With PBE, we obtain for hexagonal CrNbN₂ [P6̄m2, #187] (without spin polarization) (remark: doubtful: it includes the strain energy of another functional's geometry) a ΔE vs. ferromagnetic start of 7.03 meV per Cr atom.
With rSCAN, we obtain for CuAl2-type CrSb2 [I4/mcm] (no spin) (remark: doubtful: it includes the strain energy of another functional's geometry) a ΔE vs. ferromagnetic start of 572.4 meV per Cr atom.
Calculations on orthorhombic CrTaNbC₃ [Amm2, #38] (collinear AFM, moments changing sign from one (100) plane to the next) with PBE (remark: doubtful: it includes the strain energy of another functional's geometry) yield a ΔE vs. ferromagnetic start of -33.94 meV per Cr atom.
With rev-vdW-DF2, we obtain for orthorhombic CrSBr [Pmmn, #59] (without spin polarization) a ΔE vs. ferromagnetic start of 888.8 meV per Cr atom.
With LDA+U, we obtain for monoclinic KCr₃O₈ [C2/m, #12] (collinear AFM, moments changing sign from one (010) plane to the next) (remark: doubtful: it includes the strain energy of another functional's geometry) a ΔE vs. ferromagnetic start of 11.33 meV per Cr atom.
With r2SCAN, we obtain for monoclinic Cr₂F₅ [C2/c, #15] (without spin polarization) (remark: doubtful: it includes the strain energy of another functional's geometry) a ΔE vs. ferromagnetic start of 2704 meV per Cr atom.
Calculations on hexagonal CrNb₃S₆ [P6₃22, #182] (collinear AFM, moments changing sign from one (0001) plane to the next) with PBE (remark: doubtful: it includes the strain energy of another functional's geometry) yield a ΔE vs. ferromagnetic start of 41.33 meV per Cr atom.
Calculations on TaCr4C5 [R-3m] (spins alternating (11-20) planes) with PBE (remark: doubtful: it includes the strain energy of another functional's geometry) yield a ΔE vs. ferromagnetic start of 72.80 meV per Cr atom.
Calculations on inverse trirutile Cr₂WO₆ [P4₂/mnm, #136] (without spin polarization) with PBE (remark: doubtful: it includes the strain energy of another functional's geometry) yield a ΔE vs. ferromagnetic start of 1003 meV per Cr atom.
With LAK, we obtain for perovskite YCrO₃ (without spin polarization) (remark: doubtful: it includes the strain energy of another functional's geometry) a ΔE vs. ferromagnetic start of 2560 meV per Cr atom.
With WC, we obtain for O3-KCrS₂ (without spin polarization) (remark: doubtful: it includes the strain energy of another functional's geometry) a ΔE vs. ferromagnetic start of 1301 meV per Cr atom.
Calculations on CrTaC2 [R-3m] (no spin) with LDA (remark: doubtful: it includes the strain energy of another functional's geometry) yield a ΔE vs. ferromagnetic start of -9.67 meV per Cr atom.